First-principles data

r2SCAN gives dicalcium cuprate (Ca2CuO3) [Immm] a DOS effective mass md* of the conduction band of 4.4 m0, a Nc at 300 K of 2.3e+20 cm⁻³, an energy separation to the next conduction band of the same spin of 1.49 eV, a hole eff. mass of 0.81 m0, a DOS effective mass m*_DOS (holes) of 2.6 m0 and a VB effective density of states at 300 K of 1e+20 cm⁻³.
r2SCAN gives W3Hf2Si4 [P2_1/c] a 450 nm reflectance of 45 %, a 550 nm reflectance of 51 %, a 633 nm reflectance of 55 % and a 650 nm reflectance of 55 %.
r2SCAN predicts that Y2CaSi3O10 [P-1] has a hole effective mass along a direction 10° from [1−10] of 3.4 m0 and a hole effective mass along a direction 11° from [110] of 13 m0.
r2SCAN+rVV10 predicts that Cu3Fr3Sb2 [R-3m] has an effective mass of electrons of 0.36 m0.
r2SCAN+U+rVV10 predicts that NiNaRb2Br6 [R-3m] has a ρλ product along the least favorable axis of 256 ×10⁻¹⁶ Ω m².
r2SCAN predicts that AgMgSrSi2 [I-4m2] has an average interband contribution to Im(ε) in the 800–2500 nm range of 7.2.
r2SCAN predicts that Al2CsP5O16 [Pc] has an average atomic basin volume of cesium from Bader analysis of 36.0 Å^3, an average atomic basin volume of aluminum from Bader analysis of 3.2 Å^3, an average atomic basin volume of phosphorus from Bader analysis of 2.8 Å^3 and an average atomic basin volume of oxygen from Bader analysis of 15.5 Å^3.
HSE06 gives UNa2SiO6 [I4_1/acd] a calculated electronic band gap of 4.06 eV.
r2SCAN predicts that BaRhP2O8 [C2/m] has a C44 of 43.3 GPa, a C55 of 36.0 GPa, a C66 of 42.0 GPa, a C15 of -18.6 GPa, a C25 of -13.1 GPa and a C35 of -13.4 GPa.
r2SCAN+U predicts that Na4Co7(PO4)6 [Cm] has a cobalt 3d occupation number per atom of 7.2, a VBM-referenced center of mass of the occupied Co 3d partial DOS of -2.92 eV, a phosphorus 3p occupation number per atom of 1.1, a VBM-referenced center of mass of the occupied P 3p partial DOS of -6.31 eV, an oxygen 2p occupation number per atom of 5.1 and a VBM-referenced center of mass of the occupied O 2p partial DOS of -4.11 eV.
r2SCAN+rVV10 gives C10H14CoN4O8 [P-1] a μ0M of 0.11 T.
r2SCAN gives Sn4AuPt3Ba2 [P-4m2] a D(EF) of 0.49 per eV per atom.
r2SCAN predicts that AgGa [Pmmn] has a hyperbolic bandwidth of 0.00 eV and an average interband contribution to Im(ε) in the 800–2500 nm range of 58.
r2SCAN predicts that GaBiBaO4 [P2_1/m] has a bulk-to-shear modulus ratio of 2.34, a P-wave velocity VP of 3.23 km s⁻¹, a shear-wave speed cs of 1.68 km s⁻¹, an average elastic wave velocity vm of 1.88 km s⁻¹, a θD of 214 K and a lower limit of lattice thermal conductivity of 0.53 W/(m·K).
r2SCAN+rVV10 gives Rb5NdO4 [Pmmn] an effective mass of electrons of 0.47 m0.
r2SCAN+U gives PuCeCl6 [P-6] a cerium 5d occupation number per atom of 1.5, a cerium 4f occupation number per atom of 1.2, a VBM-referenced center of mass of the occupied Ce 4f partial DOS of -0.20 eV, a plutonium 6d occupation number per atom of 1.7, a plutonium 5f occupation number per atom of 5.2 and a VBM-referenced center of mass of the occupied Pu 5f partial DOS of -1.02 eV.